NiIrPt$_{6}$ (I4/mmm, no. 139) by r2SCAN with spin–orbit coupling → magnetic anisotropy constant -1.23 MJ/m³, magnetic anisotropy energy -0.90 meV per magnetic atom
LaTi$_{2}$Fe$_{9}$ (R-3m, no. 166) by r2SCAN with spin–orbit coupling → magnetic anisotropy constant 0.93 MJ/m³, magnetic anisotropy energy 0.091 meV per magnetic atom, magnetic anisotropy field 1.9 T, magnetic hardness parameter 0.88, bound on the energy product 299 kJ/m³
Zr$_{4}$Co$_{3}$Rh (R-3m, no. 166) by r2SCAN with spin–orbit coupling → magnetic anisotropy constant 0.0055 MJ/m³, magnetic anisotropy energy 0.0016 meV per magnetic atom
NaTl$_{3}$Mn$_{2}$Cl$_{8}$ (P-3m1, no. 164) by r2SCAN with spin–orbit coupling → magnetic anisotropy constant 0.0063 MJ/m³, magnetic anisotropy energy 0.0078 meV per magnetic atom
ScNiRhPt (Pmmm, no. 47) by r2SCAN with spin–orbit coupling → magnetic anisotropy constant 1.15 MJ/m³, magnetic anisotropy energy 0.41 meV per magnetic atom, magnetic anisotropy field 14 T, magnetic hardness parameter 5.71, bound on the energy product 9 kJ/m³
Sc$_{6}$Mn$_{2}$Ag (Immm, no. 71) by r2SCAN with spin–orbit coupling → magnetic anisotropy constant 0.034 MJ/m³, magnetic anisotropy energy 0.021 meV per magnetic atom
MnPt$_{5}$Au$_{2}$ (I4/mmm, no. 139) by r2SCAN with spin–orbit coupling → magnetic anisotropy constant 3.25 MJ/m³, magnetic anisotropy energy 2.5 meV per magnetic atom, magnetic anisotropy field 16 T
Sc3FeRu2 (P4/mmm) by r2SCAN with spin–orbit coupling → magnetic anisotropy constant -0.60 MJ/m³, magnetic anisotropy energy -0.37 meV per magnetic atom
MnFe$_{5}$Rh$_{6}$ (Cmmm, no. 65) by r2SCAN with spin–orbit coupling → magnetic anisotropy constant 0.033 MJ/m³, magnetic anisotropy energy 0.0056 meV per magnetic atom
Sc$_{3}$Ni$_{8}$Ag (R3m, no. 160) by r2SCAN with spin–orbit coupling → magnetic anisotropy constant -0.0008 MJ/m³
MnCo$_{3}$Zn$_{2}$ (Cmmm, no. 65) by r2SCAN with spin–orbit coupling → magnetic anisotropy constant 0.16 MJ/m³, magnetic anisotropy energy 0.017 meV per magnetic atom, magnetic anisotropy field 0.32 T, magnetic hardness parameter 0.36, bound on the energy product 230 kJ/m³
Ni$_{5}$Pt$_{6}$Ga (Immm, no. 71) by r2SCAN with spin–orbit coupling → magnetic anisotropy constant 1.99 MJ/m³, magnetic anisotropy energy 0.40 meV per magnetic atom, magnetic anisotropy field 11 T, magnetic hardness parameter 3.54, bound on the energy product 40 kJ/m³
CrFeAl12 (Amm2) by r2SCAN with spin–orbit coupling → magnetic anisotropy constant 0.0016 MJ/m³, magnetic anisotropy energy 0.0011 meV per magnetic atom
Ni2Pt9Ag (P4/mmm) by r2SCAN with spin–orbit coupling → magnetic anisotropy constant -0.54 MJ/m³, magnetic anisotropy energy -0.30 meV per magnetic atom
La$_{2}$CoIn (P4/mmm, no. 123) by r2SCAN with spin–orbit coupling → magnetic anisotropy constant -0.26 MJ/m³, magnetic anisotropy energy -0.18 meV per magnetic atom
Sc$_{4}$CoPt$_{3}$ (I4/mmm, no. 139) by r2SCAN with spin–orbit coupling → magnetic anisotropy constant -0.16 MJ/m³, magnetic anisotropy energy -0.13 meV per magnetic atom